Calculated properties

cubic Sc2O3 [No. 206], Zr–vacancy defect pair (Zr_Sc–V_O), charge +1, on the Sc site with 6 O at 2.08 to 2.16 Å, atom: Sc with 5 O at 2.06 to 2.14 Å, 2.1 Å from the defect; PBEsol ΔSCF on r2SCAN geometries (remark: such values missed their lab check, which had only other elements); scandium 2p core-electron binding energy minus its value at the same site in the defect-free lattice -0.40 eV; Sc 2p binding energy minus its site-averaged value in the defect-free lattice -0.42 eV